Calculated properties

1. monoclinic Ga$_{4}$Mg$_{2}$Ca (C2/c): r2SCAN meta-GGA width of hyperbolic range 0.00 eV, mean interband ε2 from 800 to 2500 nm 39
2. tetragonal Zn$_{3}$Ag$_{4}$MgLa$_{2}$ (P-4m2): r2SCAN meta-GGA width of hyperbolic range 0.00 eV, mean interband ε2 from 800 to 2500 nm 36
3. hexagonal SnGa$_{2}$ (P6$_{3}$/mmc): r2SCAN meta-GGA width of hyperbolic range 0.00 eV, mean interband ε2 from 800 to 2500 nm 98
4. LaMg2In3 (P63/mmc): r2SCAN meta-GGA width of hyperbolic range 0.00 eV, mean interband ε2 from 800 to 2500 nm 50
5. hexagonal GaFe$_{2}$ (P6$_{3}$/mmc): r2SCAN meta-GGA width of hyperbolic range 0.00 eV, mean interband ε2 from 800 to 2500 nm 24
6. orthorhombic In$_{2}$PtY (Cmcm): r2SCAN meta-GGA width of hyperbolic range 0.00 eV, mean interband ε2 from 800 to 2500 nm 27
7. tetragonal SnPd$_{2}$CaSb (P4/nmm): r2SCAN meta-GGA width of hyperbolic range 0.00 eV, mean interband ε2 from 800 to 2500 nm 26
8. rhombohedral InTeS$_{2}$ (R-3m): r2SCAN+rVV10 width of hyperbolic range 0.38 eV, mean interband ε2 from 800 to 2500 nm 4.8
9. tetragonal Cu$_{3}$RhSr$_{2}$As$_{4}$ (P-4m2): r2SCAN meta-GGA width of hyperbolic range 0.00 eV, mean interband ε2 from 800 to 2500 nm 34
10. Sc2In (P-62m): r2SCAN meta-GGA width of hyperbolic range 0.10 eV, mean interband ε2 from 800 to 2500 nm 23
11. AgAuZn4 (C2/m): r2SCAN meta-GGA width of hyperbolic range 0.00 eV, mean interband ε2 from 800 to 2500 nm 25
12. tetragonal Zn$_{3}$Pt$_{4}$Nb (P4/mmm): r2SCAN meta-GGA width of hyperbolic range 0.00 eV, mean interband ε2 from 800 to 2500 nm 37
13. tetragonal AuScSr (P4/nmm): r2SCAN meta-GGA width of hyperbolic range 0.00 eV, mean interband ε2 from 800 to 2500 nm 21
14. tetragonal Mg$_{4}$La$_{3}$ (I4/mmm): r2SCAN meta-GGA width of hyperbolic range 0.00 eV, mean interband ε2 from 800 to 2500 nm 43
15. Zr3NiRh2 (Cmmm): r2SCAN meta-GGA width of hyperbolic range 0.00 eV, mean interband ε2 from 800 to 2500 nm 30
16. hexagonal PdSrAs (P6$_{3}$/mmc): r2SCAN meta-GGA width of hyperbolic range 0.61 eV, mean interband ε2 from 800 to 2500 nm 8.3
17. trigonal CuSb$_{2}$ (P-3m1): r2SCAN+rVV10 width of hyperbolic range 0.00 eV, mean interband ε2 from 800 to 2500 nm 56
18. tetragonal InAg$_{12}$Mg$_{3}$ (P4/mmm): r2SCAN meta-GGA width of hyperbolic range 0.00 eV, mean interband ε2 from 800 to 2500 nm 14
19. monoclinic Ga$_{3}$Cu$_{8}$Ca$_{3}$ (C2/m): r2SCAN meta-GGA width of hyperbolic range 0.00 eV, mean interband ε2 from 800 to 2500 nm 48
20. tetragonal IrZrLa$_{2}$P$_{2}$O$_{2}$ (P-4m2): r2SCAN meta-GGA width of hyperbolic range 0.33 eV, mean interband ε2 from 800 to 2500 nm 7.2
21. ZrNbMo14 (Cmmm): r2SCAN meta-GGA width of hyperbolic range 0.00 eV, mean interband ε2 from 800 to 2500 nm 37
22. tetragonal Al$_{3}$PdNi$_{2}$ (P4/mmm): r2SCAN meta-GGA width of hyperbolic range 0.00 eV, mean interband ε2 from 800 to 2500 nm 6.5
23. Y8BiSb3Te4 (R-3m): r2SCAN+rVV10 width of hyperbolic range 0.00 eV, mean interband ε2 from 800 to 2500 nm 1.3
24. orthorhombic Zn$_{8}$Au$_{3}$Pt (Fmmm): r2SCAN meta-GGA width of hyperbolic range 0.00 eV, mean interband ε2 from 800 to 2500 nm 27